Simulation summary

cobalt tin tantalum oxide (CoSnTa2O8) (C2/c)
functional: derived from displacements and Berry phases for the dielectric response (r²SCAN+U)
wavenumber of the lowest infrared-active vibration: 188 cm⁻¹

Bi3Mg6InAl2Te6 (P31m)
functional: G0W0 with spin-orbit coupling
calculated energy gap: 0.6 eV